Q: What does r2SCAN meta-GGA give for GaCo₅Ti₄ (space group P4/mmm)?
A: The ε_2^inter(0.5 eV) is 47, the ε_2^inter(0.75 eV) is 24, the ε_2^inter(1 eV) is 12, the ε_2^inter(1.25 eV) is 12, the ε_2^inter(1.5 eV) is 16 and the ε_2^inter(2 eV) is 21.

Q: What does r2SCAN meta-GGA give for SnGa₃Pt₂Ba₂ (space group Cm)?
A: The shear modulus G is 23.9 GPa, the modulus of elasticity is 63.4 GPa, the Poisson's ratio (μ) is 0.33, the D_calc is 8.33 g cm⁻³, the inverse volume compressibility is 58.6 GPa and the universal anisotropy index A^U is 1.0.

Task: estimate the r2SCAN meta-GGA result for NaCs₂AsO₄ (space group P2₁/m).
Answer: mean Bader effective charge Q_B of Cs 0.86 e, mean Bader effective charge Q_B of Na 0.89 e, mean Bader effective charge Q_B of As 2.74 e and mean Bader effective charge Q_B of O -1.33 e

Task: estimate the HSE06 hybrid DFT result for CrMg₂BaH₈ (space group P3̄m1).
Answer: theoretical minimum direct band gap 1.48 eV

Q: What does r2SCAN+rVV10 give for ordered CdTe₀.₈₇₅Se₀.₁₂₅ (space group F4̄3m)?
A: The incompressibility is 44 GPa.

Task: estimate the r2SCAN meta-GGA result for Cr₃WB₂ (space group Fmm2).
Answer: theoretical band gap E_g 0.00 eV

Task: estimate the r2SCAN+rVV10 result for GdKSe₄ (space group P4/nbm).
Answer: E(VB) − E(VB−1) in the spin channel of the valence-band maximum 0.61 eV

Q: What does r2SCAN meta-GGA give for ordered TiIn₀.₅Ga₀.₅ (space group P4/mmm)?
A: The Ti 3d partial density of states at the Fermi level per eV per Ti atom is 1.07, the In 5s partial density of states at the Fermi level per eV per In atom is 0.007, the In 5p partial density of states at the Fermi level per eV per In atom is 0.13, the Ga 4s partial density of states at the Fermi level per eV per Ga atom is 0.009 and the Ga 4p partial density of states at the Fermi level per eV per Ga atom is 0.14.